DFT results

Compound & Symmetry & System & Method & Remark & Result \\
\hline
Al2Mg6Sr & P4/mmm, #123 & - & PET-OMAD-S (machine-learned potential) & without LO-TO splitting & highest-frequency Γ mode without LO–TO splitting 319 cm^-1 \\
Al3B2Sb3As2 & R3m, #160 & - & GGA-PBEsol & - & E_f 0.2 eV atom⁻¹ \\
MgScBi & P4/nmm & - & SG4 & - & N(E) within ~0.2 eV of EF 0.893 states/eV per atom; G_Hill 20.60 GPa; polycrystalline Young's modulus (Hill) 54.08 GPa; second-order elastic constant C11 77.27 GPa; second-order elastic constant C12 14.93 GPa; second-order elastic constant C13 40.13 GPa \\
Te2O3F2 & P-1, #2 & +3.6% uniaxial strain parallel to [100] & rev-vdW-DF2 & - & volume per atom 14 Å^3/atom \\